Rb4BiNp3Te8 in R-3m | r²SCAN+rVV10 shifted to the HSE06 gap | long-wavelength limit of the optical refractive index n_∞: 2.62 | electronic contribution to the dielectric constant: 6.84 | real refractive index (589 nm): 3.06 | zero-frequency electronic birefringence Δn(0): 0.290 | birefringence at 589 nm: 0.649 | absorption threshold for vertical transitions at α = 1 μm⁻¹: 1.86 eV
Al1 Ca2 S5 Sc1 in Cmc21 | r2SCAN | hole effective mass along a: 1.5 m0 | m_h* (∥ b): 1.6 m0 | hole effective mass along c: 2.0 m0
Ba2GaTe4 in P21/m | r²SCAN+rVV10 | E_f: -1.4 eV per atom
La1 Ni2 Si3 in I4/mmm | r2SCAN | mean Bader charge on lanthanum atoms: 1.49 e | mean Bader charge on nickel atoms: -0.64 e | mean Bader charge on silicon atoms: -0.07 e
Mg5 Ni2 Sr1 in Immm | r2SCAN | mean atomic volume: 22 Å³ per atom
Ag1 F3 Mg1 in Pnma | r2SCAN | band gap pressure coefficient: 6.8 meV/GPa | calculated band gap volume deformation potential: -0.65 eV | calculated V(∂E_g^dir/∂V): -0.65 eV | modulus of hydrostatic compression: 94.7 GPa
F6 In1 Mo1 Pb1 in P-31c | r²SCAN+U | N_v at 300 K: 3.4e+20 per cm³ | energy separation to the next valence band of the same spin: 0.07 eV | separation of the valence-band edges of the two spin channels: 0.46 eV
Au8In3Ge2 in C2/m | r2SCAN | density of states at the Fermi level with spin-orbit coupling: 0.29 per eV per atom
Ba2 Gd2 O5 in P4mm | r2SCAN | mean Ba Bader volume: 25.9 Å^3 | mean Gd Bader volume: 16.4 Å^3 | mean O Bader volume: 17.2 Å^3
Cd1 O3 V1 in Pnma | r²SCAN+U | m_e*[010]: 1.3 m0 | electron effective mass along c: 2.9 m0
Rb4InI5 in I4 | HSE06 | calculated energy gap: 3.5 eV
Ni1 O6 Rh1 Y2 in C2/m | r²SCAN+U | effective mass of electrons: 3.20 m0